With MS2, we obtain for SrOBr (space group C2/m) a computed energy band gap of 3.63 eV.
Calculations on CuYGe (space group P63mc) with PET-OMAD-S (machine-learned potential) yield a shear modulus (VRH average) of 54.70 GPa, an E$_{Hill}$ of 136.4 GPa, an elastic stiffness constant C$_{11}$ of 189.7 GPa, an elastic stiffness constant C$_{12}$ of 61.93 GPa, an elastic stiffness constant C$_{13}$ of 65.78 GPa and an elastic stiffness constant C$_{33}$ of 92.54 GPa.
Calculations on KNa$_{2}$LaI$_{6}$ (space group R3) (+1.5% (0001) biaxial strain, out-of-plane dimension fixed) with hybrid DFT (HSE06) yield a computed direct band gap of 4.638 eV.
With optB88-vdW, we obtain for TiClI$_{3}$ (space group P6$_{3}$mc) a computed direct band gap of 1.598 eV.
With MACE-MPA-0 (machine-learned potential), we obtain for YTi2Mn3 (space group P4/mmm) (remark: without LO-TO splitting) an ω$_{max}$(Γ) of 201 1/cm.
Calculations on W2Ru6AlGa3 (space group I4mm) with DFT (r2SCAN) yield a formation energy from the elements of -0.34 eV per atom.
Calculations on Ni$_{6}$InSb (space group P$\bar{6}$m2) with hybrid DFT (HSE06) yield a DOS within ~0.4 eV of E$_{F}$ of 0.423 states/eV per atom, a shear modulus (VRH average) of 68.80 GPa, an E$_{Hill}$ of 183.1 GPa, a maximum phonon frequency at Γ (simulation cell) of 260.9 1/cm, a formation energy referenced to the P63/mmc phases of Ni$_{3}$In and Ni$_{3}$Sb of 31.23 meV per atom and a Poisson's ratio (Voigt–Reuss–Hill average) of 0.330.
With DFT (PBEsol), we obtain for Hf$_{2}$CoCu (space group Fm$\bar{3}$m) (remark: without LO-TO splitting) an ω$_{max}$(Γ) of 166 1/cm.
Calculations on BaSn$_{2}$Te$_{3}$ (space group P$\bar{3}$m1) with DFT (r2SCAN) yield a volumetric mass density of 5.779 g/cm^3, a mean NN distance of 3.275 Å, an a of 4.665 Å, a unit-cell parameter c of 11.55 Å and an average nearest-neighbor distance at the 6-coordinate Ba site of 3.467 Å.
Calculations on HfZrSe$_{3}$Te (space group P3m1) with N12-SX yield a computed energy band gap of 0.00 eV.
With DFT (PBEsol), we obtain for TiPdCuAu (space group I$\bar{4}$m2) a DOS within ~0.2 eV of E$_{F}$ of 0.795 states/eV per atom, a mean magnitude of the group velocity on the Fermi surface of 2.147 10⁵ m/s, a spin polarisation of the electronic states near the Fermi level of 26.85 %, a shear modulus (VRH average) of 52.33 GPa, an E$_{Hill}$ of 143.3 GPa and an elastic stiffness constant C$_{11}$ of 226.8 GPa.
Calculations on SrBi2O6 (space group P-31m) (+4.5% biaxial strain in the (10-10) plane) with DFT (PBEsol) yield a lowest optical phonon frequency at Γ (imaginary shown as negative) of 72.10 1/cm.
With hybrid DFT (HSE06), we obtain for NbRuSi (space group P$\bar{6}$m2) (same cell size and shape as NbRuGe) (remark: without LO-TO splitting) an ω$_{max}$(Γ) of 328 1/cm.
Calculations on Ca$_{6}$Cu$_{2}$AuBi$_{3}$ (space group Immm) with PET-MAD-S 1.6 (machine-learned potential) yield a formation energy from the elements of -0.64 eV per atom.
With DFT (r2SCAN), we obtain for Sr$_{2}$Pd (space group Fm$\bar{3}$m) (remark: doubtful: differences from other cells or methods may come from unequal k-meshes, smearings or other settings) a mean linear expansion coefficient α at room temperature of 18.67 10⁻⁶/K and a macroscopic Grüneisen parameter at room temperature of 1.397.
With DFT (r2SCAN), we obtain for Mg$_{4}$RhAu (space group P4/mmm) a DOS within ~0.2 eV of E$_{F}$ of 0.244 states/eV per atom.
Calculations on PtAu$_{5}$ (space group C2/m) (pressure: 8 GPa) with DFT (r2SCAN) yield an a of 9.450 Å, a lattice constant b of 2.881 Å, a unit-cell parameter c of 7.978 Å, a volumetric mass density of 19.91 g/cm^3, a mean NN distance of 2.823 Å and a shortest center-to-vertex distance in the Pt coordination polyhedron of 2.813 Å.
With hybrid DFT (HSE06), we obtain for CsLiMgS$_{2}$ (space group C2/m) an atomic volume of 25.2 Å^3/atom.
With rVV10, we obtain for YZnSbS (space group R$\bar{3}$m) a lowest optical phonon frequency at Γ (imaginary shown as negative) of 29.60 1/cm.
With hybrid DFT (HSE06), we obtain for TiRuC (space group Pmn2$_{1}$) a DOS within ~0.2 eV of E$_{F}$ of 0.191 states/eV per atom.
Calculations on Ca$_{2}$Pd$_{3}$Si (space group R$\bar{3}$m) (under biaxial strain of +2% in the (11$\bar{2}$0) plane) with optB88-vdW yield an atomic volume of 19.0 Å^3/atom.
With r2SCAN+D3(BJ), we obtain for V$_{2}$CAs$_{2}$ (space group C2/m) an atomic volume of 14.6 Å^3/atom.
With rVV10, we obtain for NbOCl$_{2}$Br (space group C2/m) an atomic volume of 23.9 Å^3/atom.
With DFT (r2SCAN), we obtain for antifluorite Mg$_{2}$C (+2.25% (110) biaxial strain, out-of-plane dimension fixed) a mean NN distance of 2.363 Å, a shortest center-to-vertex distance in the Mg coordination polyhedron of 2.363 Å and a first-shell Mg bond distance (max.) of 2.403 Å.